YGePI2 (P-6m2) (at 6 GPa) was studied in rVV10, where its atomic volume equals 33.1 Å^3/atom.

orthorhombic CsGaOSe (Pmm2, orthorhombic) (at 4 GPa) was studied in SevenNet-l3i5 (machine-learned potential), where its atomic volume equals 23.7 Å^3/atom.

Within r²SCAN+D3(BJ), monoclinic NbW$_3$S$_4$Se$_4$ (Pm, monoclinic) is found to have an atomic volume of 19.6 Å^3/atom.

tetragonal Ag$_2$CuIn (P4/mmm, tetragonal) (at 16 GPa) was studied in PBEsol, where its atomic volume equals 14.8 Å^3/atom.